Calculated properties

| Compound | Symmetry | Theory | Result |
|---|---|---|---|
| Y6BiAs3S2 | C2/m | DFT (r2SCAN) | electric field gradient (EFG) V_zz at bismuth nuclei 5.25 ×10²¹ V/m²; asymmetry parameter η of the Bi EFG tensor 0.41; magnitude of the Bi quadrupole coupling constant 53.6 MHz; maximum bismuth nuclear quadrupole resonance (NQR) frequency 8.81 MHz; electric field gradient (EFG) V_zz at sulfur nuclei 0.73 ×10²¹ V/m²; asymmetry parameter η of the S EFG tensor 0.60 |
| tetragonal Ru4TaY3 | #123 | DFT (r2SCAN) | electric field gradient (EFG) V_zz at tantalum nuclei 2.39 ×10²¹ V/m²; asymmetry parameter η of the Ta EFG tensor 0.00; magnitude of the Ta quadrupole coupling constant 183 MHz; maximum tantalum nuclear quadrupole resonance (NQR) frequency 39.2 MHz |
| tetragonal Ga10PtLa2 | #139 | DFT (r2SCAN) | electric field gradient (EFG) V_zz at lanthanum nuclei 3.80 ×10²¹ V/m²; asymmetry parameter η of the La EFG tensor 0.00; magnitude of the La quadrupole coupling constant 19.0 MHz; maximum lanthanum nuclear quadrupole resonance (NQR) frequency 4.06 MHz |
| SrCu2Ga5 | Immm | DFT (r2SCAN) | electric field gradient (EFG) V_zz at strontium nuclei 2.61 ×10²¹ V/m²; asymmetry parameter η of the Sr EFG tensor 0.42; magnitude of the Sr quadrupole coupling constant 19.2 MHz; maximum strontium nuclear quadrupole resonance (NQR) frequency 3.16 MHz; electric field gradient (EFG) V_zz at copper nuclei 1.11 ×10²¹ V/m²; asymmetry parameter η of the Cu EFG tensor 0.31 |
| rhombohedral NbNaF6 | #148 | DFT (r2SCAN) | electric field gradient (EFG) V_zz at sodium nuclei -0.061 ×10²¹ V/m²; asymmetry parameter η of the Na EFG tensor 0.00; magnitude of the Na quadrupole coupling constant 0.154 MHz; maximum sodium nuclear quadrupole resonance (NQR) frequency 0.077 MHz; electric field gradient (EFG) V_zz at niobium nuclei -0.137 ×10²¹ V/m²; asymmetry parameter η of the Nb EFG tensor 0.00 |
| orthorhombic Nb2TiSi6 | #21 | DFT (r2SCAN) | electric field gradient (EFG) V_zz at titanium nuclei 1.66 ×10²¹ V/m²; asymmetry parameter η of the Ti EFG tensor 0.79; magnitude of the Ti quadrupole coupling constant 9.93 MHz; maximum titanium nuclear quadrupole resonance (NQR) frequency 1.99 MHz; electric field gradient (EFG) V_zz at niobium nuclei 1.89 ×10²¹ V/m²; asymmetry parameter η of the Nb EFG tensor 0.60 |
| rhombohedral Ga2Co3Ti2 | #166 | DFT (r2SCAN) | electric field gradient (EFG) V_zz at titanium nuclei 5.58 ×10²¹ V/m²; asymmetry parameter η of the Ti EFG tensor 0.00; magnitude of the Ti quadrupole coupling constant 33.3 MHz; maximum titanium nuclear quadrupole resonance (NQR) frequency 7.14 MHz; electric field gradient (EFG) V_zz at gallium nuclei -5.34 ×10²¹ V/m²; asymmetry parameter η of the Ga EFG tensor 0.00 |
| trigonal CoLiK2H6 | #164 | DFT (r2SCAN) | electric field gradient (EFG) V_zz at potassium nuclei 2.50 ×10²¹ V/m²; asymmetry parameter η of the K EFG tensor 0.00; magnitude of the K quadrupole coupling constant 3.65 MHz; maximum potassium nuclear quadrupole resonance (NQR) frequency 1.82 MHz; electric field gradient (EFG) V_zz at lithium nuclei -0.34 ×10²¹ V/m²; asymmetry parameter η of the Li EFG tensor 0.00 |